Simulation summary

compound, case, functional, remark, result
the aqueous cleavage of the Y-O bond of YCl2(H2O)-OY(OH)2(H2O) (a cluster model of Y2O3) by F⁻, "3 further explicit waters, etchant at 1 mol/L, an alternative to the lowest path found, a path on which the metal first binds the new group", ωB97M-V/SMD//B3LYP-D4, "this method missed its lab check; the metal has fewer neighbors than in many solids, so may react far more easily than its film; the metal may hold too few waters; ωB97M-V's barriers on metals are below measured ones; forms with a further bridge, which can be much lower, were left out", Gibbs free energy barrier at 25 °C (largest rise from the reactants or any preceding minimum) 53.4 kJ/mol
Y-O bond breaking by H₃PO₄(aq) in Y₂O₃ modeled as an Y(OH)F(H₂O)-OY(OH)₂(H₂O) cluster, "3 additional explicit H₂O, etchant at 1 mol L⁻¹, path starting with binding of the new group at the metal center", LC-ωPBE-D3(BJ)/SMD//B3LYP-D4, "this method missed its lab check; the vibrations don't confirm a saddle; the metal has fewer neighbors than in many solids, so may react far more easily than its film; the metal may hold too few waters; ωB97M-V's barriers on metals are below measured ones; forms with a further bridge, which can be much lower, were left out", Gibbs free energy barrier at 25 °C (largest rise from the reactants or any preceding minimum) 29.4 kJ/mol; log10(k_Eyring/s⁻¹) per bond at 25 °C with 1 mol/L etchant 7.6
the aqueous cleavage of the Si-O bond of Si(OH)3-OB(OH)3⁻ (a cluster model of borosilicate glass) by HF, "3 further explicit waters, etchant at 1 mol/L, associative path", PBE0-D3(BJ)/SMD//B3LYP-D4, this method missed its lab check, Gibbs free energy barrier at 25 °C (largest rise from the reactants or any preceding minimum) 63.6 kJ/mol; log10(k_Eyring/s⁻¹) per bond at 25 °C with 1 mol/L etchant 1.6
Si–O bond scission by water in the low-k SiOCH cluster model Si(CH₃)₂(OH)–OSi(OH)₃ under aqueous conditions, "3 additional explicit water molecules, pure water, associative pathway, not the lowest one found", ωB97M-V/C-PCM//B3LYP-D4, this method missed its lab check, Gibbs free energy barrier at 25 °C (largest rise from the reactants or any preceding minimum) 142.9 kJ/mol
the aqueous cleavage of the Si-N bond of Si(OH)3-NH2 (a cluster model of silicon nitride) by HF with HCl, "3 further explicit waters, etchant at 1 mol/L, its parts already together, associative path", DLPNO-CCSD(T)/CBS//B3LYP-D4 plus ωB97M-V/SMD solvation, this method missed its lab check; ωB97M-V's Si-N barriers are far below those from measured etch rates, largest free energy barrier at 25 °C measured from the reactants or any preceding on- or off-pathway minimum 20.3 kJ/mol; log10 of the Eyring rate constant per bond (s⁻¹) at 25 °C and 1 M preassociated etchant 9.2
the aqueous cleavage of the Ge-Si bond of Ge(OSiH3)3-SiH3 (a cluster model of SiGe under its native oxide) by F⁻, "3 further explicit waters, etchant at 1 mol/L, associative path", r2SCAN-D4/SMD//B3LYP-D4, "this method missed its lab check; B3LYP-D4 and ωB97M-V disagree, so the saddle may be misplaced; ωB97M-V's barriers for Ge and SiGe are far above those from measured etch rates", Gibbs free energy barrier at 25 °C (largest rise from the reactants or any preceding minimum) 146.3 kJ/mol; log10(k_Eyring/s⁻¹) per bond at 25 °C with 1 mol/L etchant -12.8
the aqueous cleavage of the Si-N bond of Si(NH2)2F-NHSiH3 (a cluster model of silicon nitride) by HF, "6 further explicit waters, etchant at 1 mol/L, an alternative to the lowest path found, associative path", r2SCAN-D4/SMD//B3LYP-D4, this method missed its lab check; ωB97M-V's Si-N barriers are far below those from measured etch rates, Gibbs free energy barrier at 25 °C (largest rise from the reactants or any preceding minimum) 54.6 kJ/mol
aqueous oxidation of the Si-Si bond of Si(SiH3)F2-SiH3 (a cluster model of silicon) by H2O2 with F⁻, "extra explicit H2O: 3, etchant: 1 M and preassociated, oxidation: multistep", LC-ωPBE-D3(BJ)/SMD//B3LYP-D4, this method missed its lab check, largest free energy barrier at 25 °C measured from the reactants or any preceding on- or off-pathway minimum 66.2 kJ/mol; log10 of the Eyring rate constant per bond (s⁻¹) at 25 °C and 1 M preassociated etchant 1.2
F⁻ attack on a MoO₂(OH)-OMoO₂OH cluster representing MoO₃ with Mo–O bond rupture in aqueous medium, "3 additional explicit H₂O, etchant at 1 mol L⁻¹, path starting with binding of the new group at the metal center", ωB97M-V/SMD//B3LYP-D4, "this method missed its lab check; the vibrations don't confirm a saddle; the metal has fewer neighbors than in many solids, so may react far more easily than its film; the metal may hold too few waters; ωB97M-V's barriers on metals are below measured ones; forms with a further bridge, which can be much lower, were left out", Gibbs free energy barrier at 25 °C (largest rise from the reactants or any preceding minimum) 27.5 kJ/mol; log10(k_Eyring/s⁻¹) per bond at 25 °C with 1 mol/L etchant 8.0
HF-mediated Si–N bond breaking with H₃O⁺ participation in the Si(OH)F₂-NHSiH₃ cluster model of SiN_x in aqueous media, "3 additional explicit water molecules, 1 M preassociated etchant, associative pathway", r2SCAN-D4/SMD//B3LYP-D4, this method missed its lab check; ωB97M-V's Si-N barriers are far below those from measured etch rates, Gibbs free energy barrier at 25 °C (largest rise from the reactants or any preceding minimum) 46.1 kJ/mol; log10 of the Eyring rate constant per bond (s⁻¹) at 25 °C and 1 M preassociated etchant 4.7
"reaction [Ga(OH)₃–NH₂]⁻(aq) + HF(aq) (Ga–N cleavage, cluster model of GaN in alkali)", "3 additional explicit H₂O, etchant at 1 mol L⁻¹, path starting with binding of the new group at the metal center", PBE0-D3(BJ)/SMD//B3LYP-D4, "this method missed its lab check; the metal has fewer neighbors than in many solids, so may react far more easily than its film; the metal may hold too few waters; ωB97M-V's barriers on metals are below measured ones", Gibbs free energy barrier at 25 °C (largest rise from the reactants or any preceding minimum) 16.3 kJ/mol; log10(k_Eyring/s⁻¹) per bond at 25 °C with 1 mol/L etchant 9.9
"Si(NHSiH₃)₂(OH)-NHSiH₃ + NH₃ reaction in water (Si–N bond breaking, silicon nitride cluster model)", "3 additional explicit water molecules, 1 M etchant, associative pathway, not the lowest path found", r2SCAN-D4/SMD//B3LYP-D4, this method missed its lab check; ωB97M-V's Si-N barriers are far below those from measured etch rates, Gibbs free energy barrier at 25 °C (largest rise from the reactants or any preceding minimum) 95.6 kJ/mol
aqueous cleavage of the Si-N bond of SiF3-NHSiH3 (a cluster model of silicon nitride) by NH2OH (by its O), "3 extra explicit H2O, [etchant] = 1 M, associative pathway", ωB97M-V/C-PCM//B3LYP-D4, "this method missed its lab check; another path, with a much lower barrier, may be taken instead; ωB97M-V's Si-N barriers are far below those from measured etch rates", Gibbs free energy barrier at 25 °C (largest rise from the reactants or any preceding minimum) 38.7 kJ/mol; log10(k_Eyring/s⁻¹) per bond at 25 °C with 1 mol/L etchant 6.0
Hf-O bond breaking by HCl(aq) in HfO₂ modeled as a Hf(OH)₂F-OHf(OH)₃ cluster, "via initial addition of the incoming ligand to the metal, 1 M etchant as a preformed complex, 3 added explicit waters", PBE0-D3(BJ)/SMD//B3LYP-D4, "this method missed its lab check; the metal has fewer neighbors than in many solids, so may react far more easily than its film; the metal may hold too few waters; ωB97M-V's barriers on metals are below measured ones; forms with a further bridge, which can be much lower, were left out", Gibbs free energy barrier at 25 °C (largest rise from the reactants or any preceding minimum) 49.9 kJ/mol; log10 of the Eyring rate constant per bond (s⁻¹) at 25 °C and 1 M preassociated etchant 4.0
aqueous cleavage of the Si-N bond of Si(OH)3-NHSiH3 (a cluster model of silicon nitride) by acetic acid, "3 extra explicit H2O, [etchant] = 1 M, associative pathway", LC-ωPBE-D3(BJ)/SMD//B3LYP-D4, this method missed its lab check; ωB97M-V's Si-N barriers are far below those from measured etch rates, Gibbs free energy barrier at 25 °C (largest rise from the reactants or any preceding minimum) 51.5 kJ/mol; log10(k_Eyring/s⁻¹) per bond at 25 °C with 1 mol/L etchant 3.8
the aqueous oxidation of the Si-Si bond of SiH2(OH)-Si(SiH3)3 (a cluster model of silicon) by H2O2, "3 further explicit waters, etchant at 1 mol/L, multistep oxidation", PBE0-D3(BJ)/SMD//B3LYP-D4, this method missed its lab check, Gibbs free energy barrier at 25 °C (largest rise from the reactants or any preceding minimum) 69.3 kJ/mol; log10(k_Eyring/s⁻¹) per bond at 25 °C with 1 mol/L etchant 0.6
"the aqueous cleavage of the In-O bond of In(OH)2(H2O)-OZn(OH)(H2O)2 (a cluster model of an oxide of In, Ga, Zn or Sn, such as IGZO or ITO) by HCl", "3 further explicit waters, etchant at 1 mol/L, its parts already together, a path on which the metal first binds the new group", LC-ωPBE-D3(BJ)/SMD//B3LYP-D4, "this method missed its lab check; the metal has fewer neighbors than in many solids, so may react far more easily than its film; the metal may hold too few waters; ωB97M-V's barriers on metals are below measured ones; forms with a further bridge, which can be much lower, were left out", Gibbs free energy barrier at 25 °C (largest rise from the reactants or any preceding minimum) 27.3 kJ/mol; log10 of the Eyring rate constant per bond (s⁻¹) at 25 °C and 1 M preassociated etchant 8.0
aqueous-phase reaction of OH⁻ with SiH(SiH₃)F-SiH₃ (Si cluster model) that breaks the Si-Si bond, "3 extra explicit H2O, [etchant] = 1 M, associative pathway", ωB97M-V/C-PCM//B3LYP-D4, "this method missed its lab check; rough, as its top isn't a saddle", Gibbs free energy barrier at 25 °C (largest rise from the reactants or any preceding minimum) 36.3 kJ/mol; log10(k_Eyring/s⁻¹) per bond at 25 °C with 1 mol/L etchant 6.4
aqueous-phase reaction of HF₂⁻ with SiH(SiH₃)(OH)-SiH₃ (Si cluster model) that breaks the Si-Si bond, "3 extra explicit H2O, [etchant] = 1 M, associative pathway", ωB97M-V/SMD//B3LYP-D4, this method missed its lab check, "Gibbs free energy barrier at 25 °C (largest rise from the reactants or any preceding minimum) 61.0 kJ/mol; log10(k_Eyring/s⁻¹) per bond at 25 °C with 1 mol/L etchant 2.1; common logarithm of the per-bond second-order rate constant k_2 in L mol⁻¹ s⁻¹ (Eyring theory, 25 °C, infinite dilution) 2.1"
Si-C bond-breaking step in wet etching of low-k SiCOH (modeled by the SiF₃-CH₃ cluster) by aqueous HF₂⁻, "3 extra explicit H2O, [etchant] = 1 M, associative pathway", ωB97M-V/SMD//B3LYP-D4, this method missed its lab check, "Gibbs free energy barrier at 25 °C (largest rise from the reactants or any preceding minimum) 107.1 kJ/mol; log10(k_Eyring/s⁻¹) per bond at 25 °C with 1 mol/L etchant -6.0; common logarithm of the per-bond second-order rate constant k_2 in L mol⁻¹ s⁻¹ (Eyring theory, 25 °C, infinite dilution) -6.0"